Formula  Symmetry  Theory  Remark  Formation energy from the elements [eV atom⁻¹]
FeRuCuAl$_{3}$ intermetallic  I4/mmm, #139  BEEF-vdW  -  -0.43
magnesium cadmium mercury selenide MgCdHg$_{2}$Se$_{4}$  I-42m, #121  PET-OMAD-S (machine-learned potential)  -  -0.54
Zr2Zn  C2/m  r2SCAN+SOC  doubtful: it includes the strain energy of another functional's geometry  -0.20
strontium potassium thallium oxide Sr$_{2}$KTl$_{3}$O$_{4}$  Cm, #8  r2SCAN+D3(BJ)  -  -1.78
SrScSb  I4/mmm  r2SCAN meta-GGA  -  -0.96
PdCd intermetallic  Pnma, #62  SevenNet-0 (machine-learned potential)  -  -0.39
ruthenium aluminum silicide Ru$_{2}$AlSi  Fm-3m, #225  DFT-LDA  -  -0.72
Y4Co2Pt2BC  I4/mmm  DFT (PBEsol)  -  -0.57
Al4NP2Bi  P-4m2  DFT-LDA  doubtful: it includes the strain energy of another functional's geometry  -0.41
EuAgSn$_{3}$ intermetallic  I4mm, #107  PET-OMat-S (machine-learned potential)  -  -0.30
Cs$_{4}$Na$_{4}$Po$_{3}$Te  I4mm, #107  DFT (PBEsol)  -  -0.93
PdPt$_{3}$Zn$_{4}$ intermetallic  P4/mmm, #123  r2SCAN meta-GGA  -  -0.62
calcium tin selenide CaSn$_{3}$Se$_{4}$  Pm-3m, #221  HSE06 hybrid DFT  -  -0.85
MnCo$_{5}$ intermetallic  P-62m, #189  PET-OMat-S (machine-learned potential)  -  0.04
titanium niobium nitride Ti$_{2}$Nb$_{2}$N$_{3}$  I4/mmm, #139  DFT (PBEsol)  -  -1.50
lanthanum yttrium indium sulfide LaYIn$_{2}$S$_{6}$  Pmn2$_{1}$, #31  DFT-LDA  -  -1.49
ordered InSb$_{0.5}$As$_{0.5}$  P-4m2, #115  PET-MAD-S 1.6+D3(BJ) (machine-learned potential)  -  -0.26
CdZn$_{3}$S$_{2}$Se$_{2}$  Pm, #6  rSCAN  doubtful: it includes the strain energy of another functional's geometry  -0.86
HfAu  P4/nmm  MS2  -  -0.58
lithium copper aluminum selenide LiCuAl$_{2}$Se$_{4}$  I-4, #82  PET-MAD-S 1.6+D3(BJ) (machine-learned potential)  -  -1.00
zirconium molybdenum vanadium silicide ZrMo$_{2}$VSi$_{4}$  Pmm2, #25  AM05  doubtful: it includes the strain energy of another functional's geometry  -0.37
Ag$_{2}$AuCu$_{2}$ intermetallic  Cm, #8  optB88-vdW  doubtful: it includes the strain energy of another functional's geometry  0.03
chromium phosphide CrP$_{2}$  P-6m2, #187  r2SCAN meta-GGA  -  -0.31
copper aluminum oxide CuAlO$_{2}$  R-3m, #166  GAM  -  -1.39
yttrium platinum nitride Y$_{2}$PtN$_{2}$  I4/mmm, #139  AM05  doubtful: it includes the strain energy of another functional's geometry  -1.44
Bi$_{2}$S$_{2}$Te  C2/m, #12  N12  doubtful: it includes the strain energy of another functional's geometry  -0.22
cadmium magnesium zinc telluride Cd$_{2}$Mg$_{3}$ZnTe$_{6}$  P1, #1  MACE-MPA-0 (machine-learned potential)  -  -0.69
indium aluminum nitride In$_{4}$Al$_{3}$N$_{7}$  R3m, #160  r2SCAN+D3(BJ)-ATM+SOC  -  -0.65
MgCd2HgSeTe3  Cm  AM05  -  -0.47
Sn$_{2}$Ge$_{4}$Se$_{2}$Te$_{3}$S  Cm, #8  r2SCAN meta-GGA  -  -0.16
RbGaC$_{2}$O$_{6}$  R-3, #148  DFT-LDA  -  -1.87
RuAgZn$_{2}$ intermetallic  Fm-3m, #225  PET-MAD-S 1.6 (machine-learned potential)  -  -0.03